Computed values

Within r2SCAN with semicore states, the 24 In atoms in low-density amorphous structure of InGaZnO₄ at 5.24 grams per cubic centimetre (non-defective cell, melt-quench realization 6) (remark: such values missed their lab check, which had only other elements; a learned potential made the glass) is found to have an absolute indium-115 quadrupolar coupling C_Q averaged over all indium atoms of 236 MHz, a mean absolute ¹¹⁵In quadrupolar coupling constant C_Q over the 16 sites coordinated by 5 O atoms of 259 MHz and a mean absolute ¹¹⁵In quadrupolar coupling constant C_Q over the 8 sites coordinated by 6 O atoms of 190 MHz.
Within optB88-vdW//r2SCAN+rVV10, the reaction MoCp2H2 → C10H11Mo* + H* (by C-H scission; MoCp2H2 = bis(cyclopentadienyl)dihydridomolybdenum) on Co(0001) (clean surface) (supercell area of 0.84 nm²) (remark: r2SCAN+rVV10 missed its lab check on barriers; a higher saddle may lie on the way; crowded by its periodic images; the adsorbed molecule has a nearly broken bond) is found to have a transition-state energy relative to the adsorbed state of 0.55 eV.